First-principles data

At the harmonic transition-state theory on rev-vdW-DF2 level, the reaction Ir(acac)(CO)2* → Ir(CO)2* + acac* on Ir(111) precovered with 15.5 Zn per nm² (1.61 nm² cell, acac: acetylacetonate) (remark: this method missed its lab check on clean surfaces' barriers; DFT didn't follow the whole path; may be too fast, as any rise to the separated fragments isn't counted) shows a log10 of the forward rate constant in s⁻¹ at 200 °C of 5.6, a log10 of the forward rate constant in s⁻¹ at 300 °C of 6.8, a log10 of the forward rate constant in s⁻¹ at 400 °C of 7.7 and a log10 of the reactive sticking probability at 300 °C of -3.8.
At the harmonic transition-state theory on RPBE//rev-vdW-DF2 level, the reaction MoCp(CO)2(NO)* → Mo(CO)2(NO)* + (Cp)* on Mo(110) precovered with 11.4 O per nm² (1.75 nm² cell) (remark: the layer rearranges into a higher form than its reference, and a lower one may exist; the layer has a lower arrangement that the search missed; may be too fast, as any rise to the separated fragments isn't counted) shows a log10 of the forward rate constant in s⁻¹ at 200 °C of -23.9, a log10 of the forward rate constant in s⁻¹ at 300 °C of -17.4 and a log10 of the forward rate constant in s⁻¹ at 400 °C of -12.8.
At the harmonic transition-state theory on rev-vdW-DF2 level, the CH3CH(CH3)N* → CH3C(CH3)N* + H* step on a θ-CuAl2(101) slab with mixed Al/Cu termination (remark: this method missed its lab check on barriers) shows a log10 of the forward rate constant in s⁻¹ at 200 °C of 0.6, a log10 of the forward rate constant in s⁻¹ at 300 °C of 2.8, a log10 of the forward rate constant in s⁻¹ at 400 °C of 4.3 and a log10 kb (s⁻¹ per site, unit coverages) at 300 °C of 4.9.
According to harmonic transition-state theory on RPBE//rev-vdW-DF2, the reaction Ru(Me-amd)2(CO)2* + H* → Ru(Me-amd)(CO)2* + HMe-amd* on Ru(0001) precovered with 10.1 H per nm² (1.59 nm² cell, HMe-amd: N,N'-dimethylacetamidine, Me-amd: N,N'-dimethylacetamidinate) (remark: the search may have missed a lower arrangement of the layer; the barrier may be too low, as DFT didn't follow the whole path; may be too fast, as any rise to the separated fragments isn't counted) has a common logarithm of the rate constant of the forward reaction in s⁻¹ per site, at 200 °C and unit coverages of 4.3 and a common logarithm of the rate constant of the forward reaction in s⁻¹ per site, at 400 °C and unit coverages of 7.7.
According to harmonic transition-state theory on rev-vdW-DF2, the reaction Rh(EtCp)(CO)2* → Rh(EtCp)(CO)* + CO* on Rh(111) precovered with 1.3 (EtCp) per nm² (1.57 nm² cell) (remark: this method missed its lab check on clean surfaces' barriers; may be too fast, as any rise to the separated fragments isn't counted) has a log10 of the forward rate constant in s⁻¹ at 200 °C of 11.7, a log10 of the forward rate constant in s⁻¹ at 300 °C of 11.8, a log10 of the forward rate constant in s⁻¹ at 400 °C of 11.9 and a decadic logarithm of the reactive sticking coefficient at 300 °C in the absence of blocking by the layer of 0.0.
At the harmonic transition-state theory on rev-vdW-DF2 level, the dissociation of adsorbed Si(CH3)2(N(C(CH3)(NCH3))(CH3)) into adsorbed Me-amd and adsorbed Si(CH3)2 on Co(0001) (Me-amd: N,N'-dimethylacetamidinate) (remark: this method missed its lab check on barriers) shows a log10 of the forward rate constant in s⁻¹ at 200 °C of 10.1, a log10 of the forward rate constant in s⁻¹ at 300 °C of 10.6, a log10 of the forward rate constant in s⁻¹ at 400 °C of 10.9 and a log10 kb (s⁻¹ per site, unit coverages) at 300 °C of 8.9.
At the harmonic transition-state theory on optB88-vdW//rev-vdW-DF2 level, the reaction Hf(CH3)2Cp2* → Hf(CH3)2(Cp)* + (Cp)* on Hf/N-terminated HfN(100) (remark: the same calculation in rev-vdW-DF2 missed its lab check on barriers; an adsorbed state has a lower form, perhaps behind a barrier; the saddle is mainly another motion than the bond's breaking) shows a log10 of the forward rate constant in s⁻¹ at 200 °C of 3.2, a log10 of the forward rate constant in s⁻¹ at 300 °C of 4.8 and a log10 of the forward rate constant in s⁻¹ at 400 °C of 5.9.
At the harmonic transition-state theory on rev-vdW-DF2 level, the reaction Mo((CH3)3CN)2(N(CH3)2)2* → Mo((CH3)3CN)(N(CH3)2)2* + (CH3)3CN* on Si-terminated tetragonal MoSi2(112) precovered with 4.8 CH3 per nm² (slab area 1.65 × 10⁻¹⁴ cm² per cell) (remark: this method missed its lab check on clean surfaces' barriers; the surface itself rearranges; the layer rearranges into a higher form than its reference, and a lower one may exist; getting through the layer probably has a higher barrier; no saddle, and the path may rise further; may be too fast, as any rise to the separated fragments isn't counted) shows a log10 of the forward rate constant in s⁻¹ at 200 °C of -31.8, a log10 of the forward rate constant in s⁻¹ at 300 °C of -25.3, a log10 of the forward rate constant in s⁻¹ at 400 °C of -20.7 and a decadic logarithm of the reactive sticking coefficient at 300 °C in the absence of blocking by the layer of -39.5.
According to harmonic transition-state theory on r2SCAN+rVV10//rev-vdW-DF2, the reaction Ti(CH3CH(CH3)O)4* → Ti(CH3CH(CH3)O)3(CH3C(CH3)O)* + H* on Si-terminated C54-TiSi2(111) precovered with 4.4 I per nm² (slab area 1.82 × 10⁻¹⁴ cm² per cell) (remark: the same calculation in rev-vdW-DF2 missed its lab check on clean surfaces' barriers; may be too fast, as any rise to the separated fragments isn't counted) has a log10 of the forward rate constant in s⁻¹ at 200 °C of -3.4, a log10 of the forward rate constant in s⁻¹ at 300 °C of -0.9, a log10 of the forward rate constant in s⁻¹ at 400 °C of 0.9 and a decadic logarithm of the reactive sticking coefficient at 300 °C in the absence of blocking by the layer of -12.1.
According to harmonic transition-state theory on RPBE//rev-vdW-DF2, the reaction Al(N(CH3)2)3* → Al(N(CH3)2)2* + N(CH3)2* on Al/Cu-terminated η2-CuAl(001) (axes b < c < a) has a log10 of the forward rate constant in s⁻¹ at 200 °C of 5.5, a log10 of the forward rate constant in s⁻¹ at 300 °C of 6.9, a log10 of the forward rate constant in s⁻¹ at 400 °C of 7.9, a log10 kb (s⁻¹ per site, unit coverages) at 300 °C of 6.8 and a log10 of the reactive sticking probability at 300 °C of -1.0.
At the harmonic transition-state theory on optB88-vdW//rev-vdW-DF2 level, the reaction SiHCl3* → SiCl3* + H* on Si-terminated TaSi2(10-12) precovered with 17.7 Ta per nm² (1.53 nm² cell) (remark: the same calculation in rev-vdW-DF2 missed its lab check on clean surfaces' barriers; an adsorbed state may be short-lived; it may split as it lands; the layer has a lower arrangement that the search missed; the surface itself rearranges; the path may rise further; only an estimate, as no saddle converged; may be too fast, as any rise to the separated fragments isn't counted) shows a log10 of the forward rate constant in s⁻¹ at 200 °C of 8.9, a log10 of the forward rate constant in s⁻¹ at 300 °C of 9.4 and a log10 of the forward rate constant in s⁻¹ at 400 °C of 9.9.
According to harmonic transition-state theory on r2SCAN+rVV10//rev-vdW-DF2, H atom transfer from adsorbed SiHBr to the Si-terminated Mo5Si3(110) surface, leaving SiBr* (remark: the same calculation in rev-vdW-DF2 missed its lab check on barriers) has a log10 of the forward rate constant in s⁻¹ at 200 °C of 8.3, a log10 of the forward rate constant in s⁻¹ at 300 °C of 9.1, a log10 of the forward rate constant in s⁻¹ at 400 °C of 9.6 and a log10 kb (s⁻¹ per site, unit coverages) at 300 °C of 6.5.
At the harmonic transition-state theory on RPBE//rev-vdW-DF2 level, the reaction SiH2I2* → SiHI2* + H* on Si-terminated PtSi(011) (axes b < a < c) precovered with 5.1 F per nm² (1.58 nm² cell) (remark: it may split as it lands; the reactant is unbound in this method, so this means little) shows a log10 of the forward rate constant in s⁻¹ at 200 °C of 3.9, a log10 of the forward rate constant in s⁻¹ at 300 °C of 5.4 and a log10 of the forward rate constant in s⁻¹ at 400 °C of 6.4.
According to harmonic transition-state theory on rev-vdW-DF2, bond scission in CH3N(CH)CHC(CH2)O* to give CH3NCHC(CH2)O* and CH* on NiSi(010) with a mixed Ni–Si termination (axis convention b < a < c) (remark: this method missed its lab check on barriers) has a log10 of the forward rate constant in s⁻¹ at 200 °C of 1.2, a log10 of the forward rate constant in s⁻¹ at 300 °C of 3.2, a log10 of the forward rate constant in s⁻¹ at 400 °C of 4.6 and a log10 kb (s⁻¹ per site, unit coverages) at 300 °C of -3.6.
At the harmonic transition-state theory on RPBE//rev-vdW-DF2 level, the reaction NiCp(NO)* → Ni(cyclo[CCHCHCHCH])(NO)* + H* on Ni-terminated δ-Ni2Si(100) (axes b < a < c) (remark: an adsorbate's ring lies on the surface, and has nearly left its metal) shows a log10 of the forward rate constant in s⁻¹ at 200 °C of 2.5, a log10 of the forward rate constant in s⁻¹ at 300 °C of 4.4, a log10 of the forward rate constant in s⁻¹ at 400 °C of 5.8 and a log10 kb (s⁻¹ per site, unit coverages) at 300 °C of 9.7.
At the harmonic transition-state theory on r2SCAN+rVV10//rev-vdW-DF2 level, the reaction Al(MeCp)Cl2* → AlCl2* + (MeCp)* on Al-terminated D023-ZrAl3(110) (remark: the same calculation in rev-vdW-DF2 missed its lab check on barriers) shows a log10 of the forward rate constant in s⁻¹ at 200 °C of 8.2, a log10 of the forward rate constant in s⁻¹ at 300 °C of 9.0, a log10 of the forward rate constant in s⁻¹ at 400 °C of 9.6, a log10 kb (s⁻¹ per site, unit coverages) at 300 °C of 9.4 and a log10 of the reactive sticking probability at 300 °C of 0.0.